{"formula": "the reaction MoBr4* → MoBr3* + Br* on Mo(110) precovered with 10.7 NH per nm²", "case": "1.12 nm² cell", "xc": "optB88-vdW//rev-vdW-DF2", "remark": "the same calculation in rev-vdW-DF2 missed its lab check on clean surfaces' barriers; the clean surface's value is doubtful", "difference in gas-referenced transition-state energy between the covered and clean surfaces (covered − clean) [eV]": 3.15}
{"formula": "reaction Ir(C2H4)2(Cp)* → Ir(C2H4)(Cp)* + C2H4* on Ir(211) precovered with 7.7 O per nm²", "case": "supercell area of 1.82 nm²", "xc": "rev-vdW-DF2", "remark": "this method missed its lab check on clean surfaces' barriers; the clean surface was searched harder than the layer; it binds differently on the clean surface; the clean surface's value is doubtful", "difference in gas-referenced transition-state energy between the covered and clean surfaces (covered − clean) [eV]": 3.56}
{"formula": "the reaction Rh(hfac)(CO)2* → Rh(hfac)(CO)* + CO* on Rh(211) precovered with 4.5 Si per nm²", "case": "1.78 nm² cell, hfac: hexafluoroacetylacetonate", "xc": "rev-vdW-DF2", "remark": "this method missed its lab check on clean surfaces' barriers; DFT didn't follow the whole path; it binds differently on the clean surface", "difference in gas-referenced transition-state energy between the covered and clean surfaces (covered − clean) [eV]": 0.60}
{"formula": "elementary step N2O* ⟶ N2* + O* on a Ru(0001) surface precovered with hexafluoroacetylacetonate at 1.3 nm⁻²", "case": "1.59 nm² cell, hfac: hexafluoroacetylacetonate", "xc": "r2SCAN+rVV10//rev-vdW-DF2", "remark": "the same calculation in rev-vdW-DF2 missed its lab check on clean surfaces' barriers; the clean surface's cell may differ in width", "difference in gas-referenced transition-state energy between the covered and clean surfaces (covered − clean) [eV]": 0.15}
{"formula": "the reaction SiH2Cl2* → SiH2Cl* + Cl* on Ni/Si-terminated NiSi(111) precovered with 1.9 dmap per nm²", "case": "1.54 nm² cell, dmap: 1-dimethylamino-2-propoxide", "xc": "r2SCAN+rVV10//rev-vdW-DF2", "remark": "the same calculation in rev-vdW-DF2 missed its lab check on clean surfaces' barriers; the layer has a lower arrangement that the search missed; the barrier may be too high, as the path starts above the reactants' lowest state; only an estimate, as no saddle converged; the clean surface's cell may differ in width; the clean surface's value is doubtful; it binds differently on the clean surface", "difference in gas-referenced transition-state energy between the covered and clean surfaces (covered − clean) [eV]": 0.24}
{"formula": "the reaction H2* + Cl* → HCl* + H* on Si-terminated tetragonal MoSi2(112) precovered with 8.1 Cl per nm²", "case": "1.24 nm² cell", "xc": "RPBE//rev-vdW-DF2", "remark": "the layer has a lower arrangement that the search missed; the surface itself rearranges; the layer rearranges into a lower form than its reference; may include a further rebuilding of the surface", "difference in gas-referenced transition-state energy between the covered and clean surfaces (covered − clean) [eV]": 1.82}
{"formula": "the reaction Mo(CH3NCH2)* → Mo* + CH3NCH2* on Si-terminated Mo3Si(110) precovered with 17.7 Si per nm²", "case": "1.35 nm² cell", "xc": "RPBE//rev-vdW-DF2", "remark": "the barrier may be too high, as the path starts above the reactants' lowest state; the search may have missed a lower arrangement of the layer; only an estimate, as no saddle converged", "difference in gas-referenced transition-state energy between the covered and clean surfaces (covered − clean) [eV]": -0.34}
{"formula": "reaction Ni(iPr-amd)2* → Ni(iPr-amd)* + iPr-amd* on Al/Ni-terminated NiAl(110) precovered with 4.9 C2H5 per nm²", "case": "1.64 nm² cell, iPr-amd: N,N'-diisopropylacetamidinate", "xc": "r2SCAN+rVV10//rev-vdW-DF2", "remark": "the same calculation in rev-vdW-DF2 missed its lab check on clean surfaces' barriers; the barrier may be too high, as the path starts above the reactants' lowest state; the clean surface was searched harder than the layer; it binds differently on the clean surface", "difference in gas-referenced transition-state energy between the covered and clean surfaces (covered − clean) [eV]": 4.17}
{"formula": "dissociation of SiH3CH3* into SiH2CH3* and H* on the Si-terminated C54 TiSi2(111) surface precovered with 17.6 Ti atoms/nm²", "case": "supercell area of 1.36 nm²", "xc": "RPBE//rev-vdW-DF2", "remark": "the program warned about an electronic state; it binds differently on the clean surface; the clean surface's value is doubtful", "difference in gas-referenced transition-state energy between the covered and clean surfaces (covered − clean) [eV]": -1.66}